At the DFT-r2SCAN level, TlAg₂GaS₄ (I-4) shows a number of 6s electrons per thallium atom in filled states of 1.2, a thallium 6s band centre (filled states only, valence band top at zero) of -6.81 eV, a number of 6p electrons per thallium atom in filled states of 1.4, a number of 4d electrons per silver atom in filled states of 9.8, a silver 4d band centre (filled states only, valence band top at zero) of -2.96 eV and a number of 4s electrons per gallium atom in filled states of 1.0. According to DFT-r2SCAN, Ba₅Ni (Cm) has a D(EF) of 0.36 per eV per atom. According to DFT-r2SCAN, Zr₂V₄Co₃C₃ (C2/c) has a D(EF) of 0.42 per eV per atom. According to r²SCAN+U, K₅U₂Cl₁₂ (C2/m) has a calculated band gap Eg of 0.00 eV. At the DFT-r2SCAN level, Hf₄N₅ (I4/m) shows an EFG tensor eigenvalue Vzz for Hf of -13.6 ×10²¹ V/m², a quadrupole asymmetry parameter for hafnium of 0.93, a magnitude of CQ(Hf) of 1112 MHz and a Hf NQR frequency ν_NQR (highest line) of 216 MHz. At the r²SCAN+rVV10 level, C₈H₁₆Cl₂CuHg₂N₈ (P-1) shows an effective mass of electrons in the [1−10] direction of 11 m0. According to DFT-r2SCAN, NiGa₂Al₆ (Immm) has an imaginary part of the interband dielectric function at 0.5 eV of 40, an imaginary part of the interband dielectric function at 0.75 eV of 23, an imaginary part of the interband dielectric function at 1 eV of 13, an imaginary part of the interband dielectric function at 1.25 eV of 20, an imaginary part of the interband dielectric function at 1.5 eV of 14 and an imaginary part of the interband dielectric function at 2 eV of 24. At the r²SCAN+rVV10 level, InHfF₅ (Immm) shows a mdh* of 11 m0, a valence-band effective DOS at 300 K of 9e+20 cm^-3 and a ΔE(VB1–VB2) of 2.00 eV. At the DFT-r2SCAN level, La2Ni6Al (P-3m1) shows an energy width ΔE of the hyperbolic window of 0.00 eV and an average imaginary part of the interband relative permittivity (800–2500 nm) of 40. According to DFT-HSE06, MgSb (Pbca) has a calculated Eg^dir of 0.96 eV, a calculated E_gap with SO coupling of 0.65 eV and a calculated smallest direct gap including spin–orbit coupling (SOC) of 0.90 eV. According to r²SCAN+U, Mn₂FeO₄ (C2/m) has a cell volume per atom of 11.0 Å³ per atom. At the DFT-r2SCAN level, GdTa₇O₁₉ (P-6c2) shows a compression modulus of 202 GPa. At the DFT-r2SCAN level, Zr₂Pd₃Au₂ (C2/m) shows a D(EF) of 0.38 per eV per atom. At the DFT-r2SCAN level, Ca₆MgIn₅ (Cmmm) shows a wavelength of the reflectance dip of 580 nm and a minimum reflectance of the dip of 54 %. At the r²SCAN+U level, K₂AgNpCl₈ (P2/m) shows a calculated band gap Eg of 0.41 eV. At the DFT-r2SCAN level, ScZr₃Ru₄ (Pmmm) shows an average Bader volume of Sc of 10.1 Å3, an average Bader volume of Zr of 13.0 Å3 and an average Bader volume of Ru of 21.9 Å3. According to DFT-r2SCAN, potassium aluminate (KAlO₂) (Fd-3m) has a pressure derivative of the band gap of 42.8 meV/GPa, a calculated volumetric deformation potential of the energy gap of -4.27 eV, a calculated V(∂Eg^dir/∂V) of -4.28 eV and a bulk modulus (K) of 99.6 GPa. At the DFT-r2SCAN level, Ti₃Ta (Cmcm) shows a number of 3d electrons per titanium atom in filled states of 2.9, an occupied Ti 3d band center relative to the Fermi level of -1.37 eV, a number of 5d electrons per tantalum atom in filled states of 4.2 and an occupied Ta 5d band center relative to the Fermi level of -1.88 eV. According to DFT-r2SCAN, BaHf₂N₃ (Immm) has a stiffness coefficient c44 of 95.3 GPa, a stiffness coefficient c55 of 52.2 GPa and a stiffness coefficient c66 of 135 GPa. At the DFT-r2SCAN level, Mn₂Ni₃As (R-3m) shows a saturation magnetization of 1.41 T and a spin polarization of the density of states at the Fermi level of -25 %. At the DFT-r2SCAN level, Ti₃In (Pm-3m) shows an unscreened Drude plasma energy of 3.02 eV, a lowest plasmon energy of 14.77 eV, a Q_LSP (−ε′/ε″) at 633 nm of 0.27, a solar absorptance of an opaque sample of 44 %, a T_vis of a 10 nm film of 26 % and an average imaginary part of the interband relative permittivity (800–2500 nm) of 29. According to r²SCAN+rVV10, Na₂MgHfTe₄ (P2/m) has a magnitude of CQ(Hf) of 736 MHz and a Hf NQR frequency ν_NQR (highest line) of 154 MHz. At the DFT-r2SCAN level, V₂W₂Mo₃ (C2/m) shows a stiffness coefficient c44 of 93.9 GPa, a stiffness coefficient c55 of 107 GPa, a stiffness coefficient c66 of 87.5 GPa, a stiffness coefficient c15 of -30.6 GPa, a stiffness coefficient c25 of 1.8 GPa and a stiffness coefficient c35 of 26.4 GPa. At the r²SCAN+rVV10 level, Sr₂SnSe₃ (Immm) shows an elastic shear modulus of 28.2 GPa, an E-modulus of 71.1 GPa, a lateral contraction ratio ν of 0.26, a density of 4.99 g/cc, a bulk modulus (K) of 49.3 GPa and a universal elastic anisotropy index of 1.5. According to r²SCAN+rVV10, CsHoZnTe₃ (Cmcm) has a compression modulus of 24 GPa. At the DFT-r2SCAN level, TiGa2 (Cmmm) shows a D(EF) of 0.35 per eV per atom. At the DFT-r2SCAN level, ZrTiN (Pmmn) shows an imaginary part of the interband dielectric function at 3 eV of 10 and an imaginary part of the interband dielectric function at 5 eV of 8.4. At the r²SCAN+U+rVV10 level, Ca₃VCl₈ (R-3m) shows an electron effective mass mn* (density of states) of 2.3 m0, a conduction band effective density of states Nc at 300 K of 8.8e+19 cm^-3, an energy difference from the first conduction band to the next with the same spin of 0.11 eV, an effective hole mass of 28 m0, a mdh* of 11 m0 and a valence-band effective DOS at 300 K of 9.3e+20 cm^-3. At the r²SCAN+rVV10 level, Cs₂Ag₂TiSe₄ (C222) shows an average Cs Bader charge of 0.80 e, an average Ag Bader charge of 0.23 e, an average Ti Bader charge of 1.64 e and an average Se Bader charge of -0.92 e. According to r²SCAN+U, NiTiF₆ (R-3) has an average Bader volume of Ni of 8.7 Å3, an average Bader volume of Ti of 6.5 Å3 and an average Bader volume of F of 14.2 Å3. According to DFT-r2SCAN, InGa₂ (Imma) (remark: elastically unstable) has a stiffness coefficient c11 of 55.3 GPa, a stiffness coefficient c12 of 37.5 GPa, a stiffness coefficient c13 of 44.0 GPa, a stiffness coefficient c22 of 52.2 GPa, a stiffness coefficient c23 of 54.5 GPa and a stiffness coefficient c33 of 75.6 GPa. At the r²SCAN+rVV10 level, Rb₈HBr₃Cl₄ (R-3m) shows an effective mass of electrons of 0.64 m0.